Simulation summary

1. Sc2Au3In2 (R-3m): HSE12s computed band gap 0.0 eV
2. Pb₂TeCl₂ (R3̄m): HSE computed lowest direct bandgap 2.391 eV
3. CuAu-ordered AlGaN2 (P-4m2): PET-OMat-S (machine-learned potential) V/N 11 A^3/atom
4. Pb₄CGe₃ (P3m1): GGA-PBEsol (remark: without LO-TO splitting) highest optical phonon frequency at Γ 469 cm^-1
5. Sr3AlO (Pm-3m): HSE N(E) within ~0.2 eV of EF 0.414 states/eV per atom
6. LaYRu₂Si₂ (P4mm): HSE V/N 20 A^3/atom
7. Pt2AgGa (Fmmm): HSE N(E) within ~0.4 eV of EF 0.202 states/eV per atom, highest Γ-point phonon frequency of the simulation cell 207.6 cm^-1
8. BeCdSn₂P₄ (I4̄): GGA-PBEsol min. optical phonon freq. at Γ (imag. as negative) 76.07 cm^-1
9. SrCuIn2Ge (I4mm): rev-vdW-DF2 V/N 23 A^3/atom
10. LaCuOTe (P4/nmm): HSE computed band gap 2.2 eV [expt.: band gap 2.3 eV (ZrCuSiAs type, direct)]
11. Zr₂WAu (Fm3̄m): RPA@r2SCAN formation energy per atom -0.1 eV per atom
12. BaGa2O4 (C2): SevenNet-0 (machine-learned potential) Debye temperature from elastic constants 330.3 K